| Compound | System | Functional | Shortest Cr-C distance (center to ligand) [Å] | Longest Cr-C distance (center to ligand) [Å] | Cr-O distance [Å] | Cp-Cr-O angle [degrees] |
|---|---|---|---|---|---|---|
| gaseous CrCp(OH)⁺ | quartet, cation of: (cyclopentadienyl)(hydroxo)chromium | ωB97X-D3(BJ) | 2.173 | 2.219 | 1.719 | 162 |